Calculated properties

r²SCAN run on TbSnGe (Cmcm) finished: position of the reflectivity dip = 460 nm, reflectivity at the dip wavelength = 47 %
r²SCAN run on ordered CaIn0.75Ga0.25 (P4/mmm) finished: position of the reflectivity dip = 500 nm, reflectivity at the dip wavelength = 47 %
r²SCAN run on Sc2CSe (R-3m) finished: position of the reflectivity dip = 400 nm, reflectivity at the dip wavelength = 31 %
r²SCAN run on Zn3In4 (P6/mmm) finished: position of the reflectivity dip = 720 nm, reflectivity at the dip wavelength = 84 %
r²SCAN run on RhZn2In (I-4m2) finished: position of the reflectivity dip = 580 nm, reflectivity at the dip wavelength = 47 %
r²SCAN run on Ti6Sn2C (Fm-3m) finished: position of the reflectivity dip = 410 nm, reflectivity at the dip wavelength = 40 %
r²SCAN run on MgRh3Zn2 (P4/mmm) finished: position of the reflectivity dip = 580 nm, reflectivity at the dip wavelength = 46 %
r²SCAN run on YNi3AlB (P6/mmm) finished: position of the reflectivity dip = 450 nm, reflectivity at the dip wavelength = 36 %
r²SCAN run on SrAu2GaGe (P4/nmm) finished: position of the reflectivity dip = 660 nm, reflectivity at the dip wavelength = 52 %
r²SCAN run on ordered LaGa0.5Al3.5 (P4mm) finished: position of the reflectivity dip = 510 nm, reflectivity at the dip wavelength = 57 %
r²SCAN run on Zr2Pd3Zn (P4mm) finished: position of the reflectivity dip = 460 nm, reflectivity at the dip wavelength = 42 %
r²SCAN run on FePd2 (P-3m1) finished: position of the reflectivity dip = 490 nm, reflectivity at the dip wavelength = 58 %